compound & system & method & remark & log10 of the uptake rate on Ru(0001) over that on hydroxylated Si3N4 (150 °C) & log10 of the uptake rate on Ru(0001) over that on hydroxylated Si3N4 (350 °C) \\
\hline
bare Ru(0001) versus β-Si3N4(0001) with 6.0 OH and 6.0 NH per nm² & initial uptake of tricarbonyl(trimethylenemethane)ruthenium after the inhibitor bis(dimethylamino)dimethylsilane (100 Pa; a layer with a one-molecule gap in each cell wherever it stays), precursor at 10 Pa & transition-state theory on optB88-vdW//r2SCAN+rVV10 (no better than guessing on published processes) & r2SCAN+rVV10 missed its lab check on sticking probabilities; first steps on ideal surfaces, not a film's selectivity; the slab has a lower form; this approach missed its lab check on selectivity; uptake on Ru(0001) may be too high & 11.4 & 10.1 \\